Formula	Symmetry	Case	Theory	Remark	Surface energy [J/m²]
Ir1 S1 Sb1	Pmn21	(100) facet, d_slab = 3.8 Å	LAK	doubtful: it includes the strain energy of another functional's geometry	0.75